First-principles data

Formula; Space group; System; Functional; Ionisation energy [eV]
C15H10AgN5O4 (001) surface; P21; H (out of CH) termination above H, C, C (out of CH) and H, from the bulk band edges; HSE06; 5.4
MnSc2SnO6 (01-12) surface; R3; 2 O termination above Mn, from the bulk band edges; r²SCAN+U; 5.3
Tutton salt Rb2Mn(SO4)2·6H2O (10-2) surface; -; H termination above H and H, from the bulk band edges; r²SCAN+U; 5.1
Sr2PdO3; Immm; (110) surface, ending in Sr2PdO2 over O, from the bulk band edges; r2SCAN; 3.3